First-principles data

At the r2SCAN+rVV10 level, orthorhombic Ca3SiO(001) with a rhombohedral RbYS2(10-11) overlayer shows a separation work of 0.618 J/m^2, a shortest nearest-neighbour distance across the interface of 2.74 Å and an interfacial dipole of -0.538 eV.
At the r2SCAN+rVV10 level, trigonal BaMg2Sb2(0001) with a cubic Xe(111) overlayer shows a separation work of 0.154 J/m^2, a shortest nearest-neighbour distance across the interface of 3.71 Å and an interfacial dipole of -0.364 eV.
At the r2SCAN+rVV10 level, orthorhombic CrB(111) with a cubic LuS(100) overlayer shows a separation work of 2.46 J/m^2, a shortest nearest-neighbour distance across the interface of 2.44 Å and a contact potential Vc of -2.64 eV.
According to r2SCAN+rVV10, Pnnm PtGe2(010) on P21/c MoO2(100), fit 2 has a separation work of 1.27 J/m^2, a shortest nearest-neighbour distance across the interface of 1.85 Å and a contact potential Vc of 0.478 eV.
At the r2SCAN+rVV10 level, Pa-3 PtAs2(100) on Fd-3m ZnGa2O4(100) shows a separation work of 1.90 J/m^2, a shortest nearest-neighbour distance across the interface of 1.80 Å and an interfacial dipole of -0.400 eV.
At the r2SCAN+rVV10 level, fcc Cu(111) with a hexagonal TaSi2(0001) overlayer, coincidence cell 2 shows a separation work of 3.28 J/m^2, a shortest nearest-neighbour distance across the interface of 2.30 Å and a contact potential Vc of -0.874 eV.
According to r2SCAN+rVV10, orthorhombic SrHfO3(010) with a hexagonal WC(10-10) overlayer (remark: this method failed a lab check: work of separation) has a separation work of 1.48 J/m^2.
According to r2SCAN+rVV10, orthorhombic AlInN2(010) [wurtzite (10-10)] with a palmierite-type Sr3V2O8(0001) overlayer has a separation work of 1.15 J/m^2, a shortest nearest-neighbour distance across the interface of 2.21 Å and an interfacial dipole of -3.25 eV.